CaNiGe [P4/nmm], r2SCAN structure; LAK + Boltzmann transport with a constant mean free path (remark: the same calculation in r2SCAN missed its lab check; so anisotropic that a polycrystal's value can lie far from the mean); Hall carrier concentration n_H at 295 K (from the magnitude of the mean R_H): 4.03 ×10²² cm⁻³; Hall mobility μ_H at 295 K per nanometer of mean free path: 1.29 cm2/V·s
Zr6CuBi2 [P-62m], r2SCAN structure; HSE06 + Boltzmann transport with a constant mean free path (remark: the same calculation in r2SCAN missed its lab check; so anisotropic that a polycrystal's value can lie far from the mean); Hall carrier concentration n_H at 295 K (from the magnitude of the mean R_H): 0.567 ×10²² cm⁻³; Hall mobility μ_H at 295 K per nanometer of mean free path: 5.71 cm2/V·s
NbRh3 [P6_3/mmc], crystal structure from r2SCAN; HSE06 + Boltzmann transport with a constant mean free path (remark: the same calculation in r2SCAN missed its lab check; may not be converged); Hall carrier concentration n_H at 295 K (from the magnitude of the mean R_H): 3.57 ×10²² cm⁻³; Hall mobility μ_H at 295 K per nanometer of mean free path: 1.84 cm2/V·s
ZrRuSi [P-62m], r2SCAN structure; LAK + Boltzmann transport with a constant mean free path (remark: the same calculation in r2SCAN missed its lab check; so anisotropic that a polycrystal's value can lie far from the mean); Hall carrier concentration n_H at 295 K (from the magnitude of the mean R_H): 1.81 ×10²² cm⁻³; Hall mobility μ_H at 295 K per nanometer of mean free path: 2.28 cm2/V·s
WTe2 [Pmn21], r2SCAN structure, axes a < b < c; r2SCAN + Boltzmann transport with a constant mean free path (remark: this method missed its lab check; without dispersion, so weakly bound layers or chains may lie too far apart; its Fermi surface is small, so slight doping could change this greatly; the bands' parts of the mean Hall coefficient nearly cancel, so unequal scattering could change even its sign; so anisotropic that a polycrystal's value can lie far from the mean); Hall carrier concentration n_H at 295 K (from the magnitude of the mean R_H): 0.126 ×10²² cm⁻³; Hall mobility μ_H at 295 K per nanometer of mean free path: 2.25 cm2/V·s
SrTl2 [P6_3/mmc], crystal structure from r2SCAN; PBEsol + Boltzmann transport with a constant mean free path (remark: the same calculation in r2SCAN missed its lab check); Hall carrier concentration n_H at 295 K (from the magnitude of the mean R_H): 0.314 ×10²² cm⁻³; Hall mobility μ_H at 295 K per nanometer of mean free path: 5.57 cm2/V·s
Ca5Pd6Ge6 [Im-3m], r2SCAN structure; HSE06 + Boltzmann transport with a constant mean free path (remark: the same calculation in r2SCAN missed its lab check; the mean Hall coefficient's sign depends on the scattering that is assumed); Hall carrier concentration n_H at 295 K (from the magnitude of the mean R_H): 1.53 ×10²² cm⁻³; Hall mobility μ_H at 295 K per nanometer of mean free path: 1.92 cm2/V·s
Y3Ni7B2 [P63/mmc], r2SCAN structure; r2SCAN + Boltzmann transport with a constant mean free path (remark: this method missed its lab check); Hall carrier concentration n_H at 295 K (from the magnitude of the mean R_H): 1.15 ×10²² cm⁻³; Hall mobility μ_H at 295 K per nanometer of mean free path: 2.77 cm2/V·s
LaSn [Cmcm], crystal structure from r2SCAN, cell edges c, a, b in order of increasing length; HSE06 + Boltzmann transport with a constant mean free path (remark: the same calculation in r2SCAN missed its lab check; so anisotropic that a polycrystal's value can lie far from the mean); Hall carrier concentration n_H at 295 K (from the magnitude of the mean R_H): 1.85 ×10²² cm⁻³; Hall mobility μ_H at 295 K per nanometer of mean free path: 1.44 cm2/V·s
Lu2Au2In [P4/mbm], crystal structure from r2SCAN; r2SCAN + Boltzmann transport with a constant mean free path (remark: this method missed its lab check; the bands' parts of the mean Hall coefficient nearly cancel, so unequal scattering could change even its sign; so anisotropic that a polycrystal's value can lie far from the mean); Hall carrier concentration n_H at 295 K (from the magnitude of the mean R_H): 8.20 ×10²² cm⁻³; Hall mobility μ_H at 295 K per nanometer of mean free path: 0.481 cm2/V·s
Ti2Rh6B [Fm-3m], crystal structure from r2SCAN; PBEsol + Boltzmann transport with a constant mean free path (remark: the same calculation in r2SCAN missed its lab check); Hall carrier concentration n_H at 295 K (from the magnitude of the mean R_H): 32.7 ×10²² cm⁻³; Hall mobility μ_H at 295 K per nanometer of mean free path: 0.176 cm2/V·s
face-centered cubic Tl, crystal structure from r2SCAN; HSE06 + Boltzmann transport with a constant mean free path (remark: the same calculation in r2SCAN missed its lab check; the lattice has imaginary phonons at 295 K in one or more functionals); Hall carrier concentration n_H at 295 K (from the magnitude of the mean R_H): 6.10 ×10²² cm⁻³; Hall mobility μ_H at 295 K per nanometer of mean free path: 1.26 cm2/V·s
SrZn5 [P6/mmm], crystal structure from r2SCAN; r2SCAN + Boltzmann transport with a constant mean free path (remark: this method missed its lab check); Hall carrier concentration n_H at 295 K (from the magnitude of the mean R_H): 5.14 ×10²² cm⁻³; Hall mobility μ_H at 295 K per nanometer of mean free path: 0.982 cm2/V·s
CaNi12B6 [R-3m], crystal structure from r2SCAN; r2SCAN + Boltzmann transport with a constant mean free path (remark: this method missed its lab check; the bands' parts of the mean Hall coefficient nearly cancel, so unequal scattering could change even its sign); Hall carrier concentration n_H at 295 K (from the magnitude of the mean R_H): 11.6 ×10²² cm⁻³; Hall mobility μ_H at 295 K per nanometer of mean free path: 0.377 cm2/V·s
Sr2Rh [Fm-3m], crystal structure from r2SCAN; LAK + Boltzmann transport with a constant mean free path (remark: the same calculation in r2SCAN missed its lab check; the lattice has imaginary phonons at 295 K in one or more functionals); Hall carrier concentration n_H at 295 K (from the magnitude of the mean R_H): 5.46 ×10²² cm⁻³; Hall mobility μ_H at 295 K per nanometer of mean free path: 0.684 cm2/V·s
ThCr2Si2-type SrPd2Sb2, crystal structure from r2SCAN; PBEsol + Boltzmann transport with a constant mean free path (remark: the same calculation in r2SCAN missed its lab check); Hall carrier concentration n_H at 295 K (from the magnitude of the mean R_H): 9.01 ×10²² cm⁻³; Hall mobility μ_H at 295 K per nanometer of mean free path: 0.448 cm2/V·s
WC-type NbN [P-6m2], r2SCAN structure; r2SCAN + SOC + Boltzmann transport with a constant mean free path (remark: the same calculation in r2SCAN missed its lab check); Hall carrier concentration n_H at 295 K (from the magnitude of the mean R_H): 0.124 ×10²² cm⁻³; Hall mobility μ_H at 295 K per nanometer of mean free path: 5.37 cm2/V·s
W2NiB2 [Immm], r2SCAN-relaxed structure, a < b < c; r2SCAN + Boltzmann transport with a constant mean free path (remark: this method missed its lab check; the bands' parts of the mean Hall coefficient nearly cancel, so unequal scattering could change even its sign); Hall carrier concentration n_H at 295 K (from the magnitude of the mean R_H): 3.11 ×10²² cm⁻³; Hall mobility μ_H at 295 K per nanometer of mean free path: 1.14 cm2/V·s
Pd5AlI2 [I4/mmm], crystal structure from r2SCAN; r2SCAN + SOC + Boltzmann transport with a constant mean free path (remark: the same calculation in r2SCAN missed its lab check; without dispersion, so weakly bound layers or chains may lie too far apart; so anisotropic that a polycrystal's value can lie far from the mean); Hall carrier concentration n_H at 295 K (from the magnitude of the mean R_H): 2.33 ×10²² cm⁻³; Hall mobility μ_H at 295 K per nanometer of mean free path: 0.616 cm2/V·s
TlMo3Te3 [P6_3/m], crystal structure from r2SCAN; LAK + Boltzmann transport with a constant mean free path (remark: the same calculation in r2SCAN missed its lab check; without dispersion, so weakly bound layers or chains may lie too far apart; its Fermi surface is small, so slight doping could change this greatly; so anisotropic that a polycrystal's value can lie far from the mean; numerically unsure, as it hardly conducts in one direction); Hall carrier concentration n_H at 295 K (from the magnitude of the mean R_H): 0.0119 ×10²² cm⁻³
CaMo6S8 [R-3], r2SCAN structure; LAK + Boltzmann transport with a constant mean free path (remark: the same calculation in r2SCAN missed its lab check); Hall carrier concentration n_H at 295 K (from the magnitude of the mean R_H): 0.874 ×10²² cm⁻³; Hall mobility μ_H at 295 K per nanometer of mean free path: 1.97 cm2/V·s
anti-CdI2-type Ti2O, crystal structure from r2SCAN; HSE06 + Boltzmann transport with a constant mean free path (remark: the same calculation in r2SCAN missed its lab check); Hall carrier concentration n_H at 295 K (from the magnitude of the mean R_H): 2.54 ×10²² cm⁻³; Hall mobility μ_H at 295 K per nanometer of mean free path: 1.54 cm2/V·s
LaRh2Si2 [I4/mmm], r2SCAN structure; HSE06 + Boltzmann transport with a constant mean free path (remark: the same calculation in r2SCAN missed its lab check); Hall carrier concentration n_H at 295 K (from the magnitude of the mean R_H): 4.38 ×10²² cm⁻³; Hall mobility μ_H at 295 K per nanometer of mean free path: 0.801 cm2/V·s
CsCl-type MgPd [Pm-3m], crystal structure from r2SCAN; HSE06 + Boltzmann transport with a constant mean free path (remark: the same calculation in r2SCAN missed its lab check; the lattice has imaginary phonons at 295 K in one or more functionals); Hall carrier concentration n_H at 295 K (from the magnitude of the mean R_H): 10.3 ×10²² cm⁻³; Hall mobility μ_H at 295 K per nanometer of mean free path: 0.746 cm2/V·s
LaNi4Si [Cmmm], crystal structure from r2SCAN, cell edges c, a, b in order of increasing length; PBEsol + Boltzmann transport with a constant mean free path (remark: the same calculation in r2SCAN missed its lab check); Hall carrier concentration n_H at 295 K (from the magnitude of the mean R_H): 6.87 ×10²² cm⁻³; Hall mobility μ_H at 295 K per nanometer of mean free path: 0.764 cm2/V·s
HfNiSi [Pnma], r2SCAN structure, axes b < a < c; LAK + Boltzmann transport with a constant mean free path (remark: the same calculation in r2SCAN missed its lab check); Hall carrier concentration n_H at 295 K (from the magnitude of the mean R_H): 0.175 ×10²² cm⁻³; Hall mobility μ_H at 295 K per nanometer of mean free path: 2.87 cm2/V·s
Ca2AgSi3 [Fmmm], r2SCAN structure, axes a < b < c; HSE06 + Boltzmann transport with a constant mean free path (remark: the same calculation in r2SCAN missed its lab check; the mean Hall coefficient's sign depends on the scattering that is assumed; so anisotropic that a polycrystal's value can lie far from the mean); Hall carrier concentration n_H at 295 K (from the magnitude of the mean R_H): 2.12 ×10²² cm⁻³; Hall mobility μ_H at 295 K per nanometer of mean free path: 0.441 cm2/V·s
Ti3Rh5 [Pbam], crystal structure from r2SCAN, cell edges c, a, b in order of increasing length; LAK + Boltzmann transport with a constant mean free path (remark: the same calculation in r2SCAN missed its lab check); Hall carrier concentration n_H at 295 K (from the magnitude of the mean R_H): 1.66 ×10²² cm⁻³; Hall mobility μ_H at 295 K per nanometer of mean free path: 2.01 cm2/V·s
Zr5Sb3S [P6_3/mcm], crystal structure from r2SCAN; HSE06 + Boltzmann transport with a constant mean free path (remark: the same calculation in r2SCAN missed its lab check; so anisotropic that a polycrystal's value can lie far from the mean); Hall carrier concentration n_H at 295 K (from the magnitude of the mean R_H): 0.742 ×10²² cm⁻³; Hall mobility μ_H at 295 K per nanometer of mean free path: 3.32 cm2/V·s
Re2N [P6_3/mmc], crystal structure from r2SCAN; r2SCAN + SOC + Boltzmann transport with a constant mean free path (remark: the same calculation in r2SCAN missed its lab check); Hall carrier concentration n_H at 295 K (from the magnitude of the mean R_H): 4.65 ×10²² cm⁻³; Hall mobility μ_H at 295 K per nanometer of mean free path: 1.20 cm2/V·s
Zr2Ga [I4/mcm], r2SCAN structure; r2SCAN + SOC + Boltzmann transport with a constant mean free path (remark: the same calculation in r2SCAN missed its lab check); Hall carrier concentration n_H at 295 K (from the magnitude of the mean R_H): 3.67 ×10²² cm⁻³; Hall mobility μ_H at 295 K per nanometer of mean free path: 1.37 cm2/V·s
CaCdSn [P-62m], crystal structure from r2SCAN; PBEsol + Boltzmann transport with a constant mean free path (remark: the same calculation in r2SCAN missed its lab check; the mean Hall coefficient's sign depends on the scattering that is assumed); Hall carrier concentration n_H at 295 K (from the magnitude of the mean R_H): 0.282 ×10²² cm⁻³; Hall mobility μ_H at 295 K per nanometer of mean free path: 3.34 cm2/V·s